With DFT (r2SCAN), we obtain for Ag4AlCd4Ga3Se6Te6 [P2, #3] a volume of 29 Å³ per atom.

Calculations on BCuS2 [R3c, #161] with r2SCAN+rVV10 yield a volume of 17 Å³ per atom.

Calculations on BaCaSi [P4/nmm, #129] with r2SCAN+rVV10 yield a volume of 33 Å³ per atom.

With HSE06+D3, we obtain for CsTiNbO5 [Pnma] a volume of 15 Å³ per atom.

Calculations on BiLa2NaSSe [P-3m1, #164] with rev-vdW-DF2 yield a volume of 30 Å³ per atom.

Calculations on Ba6Ni5O15 [R32, #155] with r2SCAN+U yield a volume of 14 Å³ per atom.

Calculations on La2OSi2 [Pmmn, #59] with DFT (r2SCAN) yield a volume of 23 Å³ per atom.

Calculations on PSeY2 [P4/mmm, #123] with r2SCAN+rVV10 yield a volume of 23 Å³ per atom.

With DFT (r2SCAN), we obtain for Al4C4Hf [R-3m, #166] a volume of 12 Å³ per atom.

Calculations on Cu3Ag [P4/nmm] with DFT (r2SCAN) yield a volume of 13 Å³ per atom.

Calculations on Be4Se3Te [I-42m, #121] with r2SCAN+rVV10 yield a volume of 18 Å³ per atom.

Calculations on BiRuIrTeSeS [P21] with optB86b-vdW yield a volume of 20 Å³ per atom.